Within GGA-PBEsol, In3AlN2SbP (Cm) (remark: doubtful: the cell and its end members may not have kept one structure) is found to have a mixing energy relative to In3AlN2P2 and In3AlN2Sb2 in the Cm structure of 34.28 meV atom⁻¹.